First-principles data

When SiN2O7 [P63/m] is calculated with DFT (PBEsol), the computed band gap Eg is 0.00 eV. When C8H10N2O3 [Cc] (at 8 GPa) is calculated with DD-r²SCANH, the computed minimum direct energy gap is 4.191 eV. When CsCl-type PdAl (+1% uniaxial strain along [111], other dimensions held) is calculated with MACE-MPA-0 (machine-learned potential), the E(ε) − E(0) is 1.072 meV/atom and the longitudinal stress in uniaxial tension (+) or compression (−) is 2.347 GPa. We ran DFT (r2SCAN) on Ba2AlO3Br [P4/nmm] and found that its ρ_calc is 5.501 g/cm³, its average nearest-neighbour interatomic distance is 2.323 angstrom, its lattice parameter a is 3.934 angstrom, its unit cell dimension c is 16.75 angstrom and its mean distance between the aluminum site and the 5 closest atoms is 1.957 angstrom. When HfZrAg [I4mm] is calculated with DFT (PBEsol), the second-order elastic constant C13 is 104.8 GPa, the second-order elastic constant C33 is 152.1 GPa, the second-order elastic constant C44 is 74.14 GPa, the polycrystalline Poisson's ratio ν (Hill average) is 0.317, the longitudinal sound speed in the polycrystalline material is 4.231 km/s and the polycrystalline transverse sound velocity is 2.189 km/s. We ran SevenNet-l3i5 (machine-learned potential) on In2BPAs2 [Imm2] and found that its volume is 22.3 Å³ per atom. When D022 Ni3Al is calculated with DFT (r2SCAN) (remark: doubtful: the average over energy may be far from the value at the Fermi level itself, and can even change the other way), the D(E) averaged from about 0.2 eV below to about 0.2 eV above EF is 1.291 states/eV per atom. We ran DFT (r2SCAN) on Fe3Ir8 [C2/m] (+3.38% shear strain between [001] and [010]) and found that its D(E) averaged from about 0.4 eV below to about 0.4 eV above EF is 0.769 states/eV per atom, its spin polarization near the Fermi level is 0.41 % and its largest on-site spin moment is 3.197 μ_B. When SbNi8CuSn2 [P3m1] is calculated with r²SCAN+rVV10, the formation energy from the elements is -0.08 eV atom⁻¹. We ran PET-MAD-S 1.6 (machine-learned potential) on Ruddlesden–Popper K3Cd2F7 [I4/mmm] and found that its K0 is 52 GPa. We ran optB88-vdW on MgLaAgGa2 [I-4m2] (on the lattice of MgLaAgSi2) and found that its computed band gap Eg is 0.00 eV. We ran MACE-MPA-0 (machine-learned potential) on Hf2Ti2Mn3Ir [Pmmm] (-0.8% biaxial strain in the (100) plane) and found that its volume is 14.9 Å³ per atom. We ran evGW0@PBEsol on C2N2Te3 [Pnma] (at 2 GPa) and found that its computed band gap Eg is 2.70 eV. When Sr3PtIn3Sn2 [P-62m] (+0.5% uniaxial strain along [0001]) is calculated with mBEEF, the D(E) averaged from about 0.2 eV below to about 0.2 eV above EF is 0.367 states/eV per atom. When Pd2Pt2Al [I4/mmm] is calculated with DFT (r2SCAN), the volume is 14.7 Å³ per atom. When ScMnPb [Pnma] is calculated with hybrid DFT (HSE06), the total magnetic moment per atom is 0.00 μ_B/atom. When Mg3Al3Si2TaO14 [P321] is calculated with r²SCANh, the computed minimum direct energy gap is 6.033 eV. When C6H16I2N2Pd [C2/c] (at 3 GPa) is calculated with M05, the computed minimum direct energy gap is 3.510 eV. When BaSn2O3 [C2/c] (at 2 GPa) is calculated with GW (G0W0 from HSE06), the computed minimum direct energy gap is 2.796 eV and the median energy of optical excitations is 6.303 eV. We ran DFT (r2SCAN) on Li2MnSnS4 [Pc] and found that its mean distance between the manganese site and the 4 closest atoms is 2.416 angstrom. We ran WC on Ca2HgSn [Fm-3m] and found that its computed band gap Eg is 0.00 eV. We ran hybrid DFT (HSE06) on Ga7P2As4Sb [R3m] and found that its computed band gap Eg is 0.55 eV. When HfTi3Ge2 [P-3m1] is calculated with DFT (r2SCAN), the ρ_calc is 7.832 g/cm³, the average nearest-neighbour interatomic distance is 2.660 angstrom, the lattice parameter a is 4.596 angstrom, the unit cell dimension c is 10.83 angstrom and the mean distance between the germanium site and the 11 closest atoms is 2.841 angstrom. When FeCo5Zn2 [I4/mmm] is calculated with DFT (PBEsol), the total magnetic moment per atom is 1.15 μ_B/atom. When Ni2RhAl3 [P3m1] is calculated with DFT (r2SCAN), the K0 is 158 GPa. We ran hybrid DFT (HSE06) on Ag3Al5 [Cm] and found that its volume is 16.6 Å³ per atom. When MgSn2Sb2 [Cmc21] is calculated with PET-MAD-S 1.6 (machine-learned potential), the formation energy from the elements is -0.02 eV atom⁻¹. We ran PET-OMAD-S (machine-learned potential) on YIrGe2 [Cmcm] and found that its volume is 19.0 Å³ per atom. We ran GW (G0W0 from HSE06) on InGeS3 [C2/m] (at 0.5 GPa) and found that its computed minimum direct energy gap is 2.410 eV. We ran GFN1-xTB (tight binding) on Zr2WReS8 [Pmm2] (remark: doubtful: it relaxed to a cell whose proportions differ from the given one's by over 8%) and found that its D(E) averaged from about 0.4 eV below to about 0.4 eV above EF is 0.524 states/eV per atom. We ran HSEsol on Sr2CdZnO2S2 [P3m1] and found that its computed minimum direct energy gap is 3.128 eV. When Ti2ZrSe5Te [P3m1] (-3% biaxial strain in the (0001) plane) is calculated with r²SCAN+rVV10, the computed band gap Eg is 0.00 eV.